First-principles data

| Crystal | Symmetry | System | Theory | Remark | Result |
|---|---|---|---|---|---|
| γ-TiAl | P4/mmm | (101) surface, 13.9 Å film | DFT (PBEsol) | doubtful: it includes the strain energy of another functional's geometry | specific surface energy 1.9 J m⁻² |
| WC-type NbN | P-6m2 | (11-20) surface, 13.2 Å film | PW91 | - | density of states within about 0.2 eV of the Fermi energy 0.390 states/eV per atom |
| orthorhombic CrFeAs2 | Pmc2_1 | - | SevenNet-l3i5 (machine-learned potential) | doubtful: it relaxed to a cell whose proportions differ from the given one's by over 8%; without LO-TO splitting | maximum zone-center phonon frequency (no LO-TO splitting) 253 cm⁻¹ |
| trigonal Sn3SiGe4 | P3m1 | neutral Ge-on-Si antisite defect, 32-atom cell | r2SCANh | - | calculated HOMO-LUMO energy gap ΔE_HL 0.200 eV |
| rhombohedral Al4C3(11-20) slab | R-3m | 5.0 Å film | HSE06+D3(BJ) | - | calculated minimum direct band gap 1.072 eV |
| ZrNi4As2 | P42/mnm | (001) surface, 9.3 Å film | DFT (PBE) | - | E_vac − E_F 4.4 eV |
| thortveitite (Sc2Si2O7) | C2/m | (110) surface, 15.2 Å film | DFT (PBEsol) | - | specific surface energy 1.0 J m⁻² |
| orthorhombic SnGePI | Pmn2_1 | - | DFT-LDA | - | electron effective mass m* 0.26 mₑ |
| CdZnW2O8 | P2 | - | DFT (PBEsol) | doubtful | electron effective mass m* 1.90 mₑ |
| CdI2-type PtSe2 | - | Te on the Se site, 1 in 18 | r2SCAN+SOC | doubtful: it includes the strain energy of another functional's geometry | ΔE_sub 0.1 eV |
| triclinic GaAl4AsSb4(010) slab | P1 | 6.5 Å film | r2SCAN meta-GGA | - | average nearest-neighbor distance ⟨d_NN⟩ 2.576 angstrom; extent of the slab's atomic coordinates along the surface normal 4.925 angstrom; minimum distance between any two atoms 2.425 angstrom |
| monoclinic BiSb3SeTe5 | Cm | - | PET-MAD-S 1.6+D3(BJ) (machine-learned potential) | - | formation energy -0.2 eV per atom |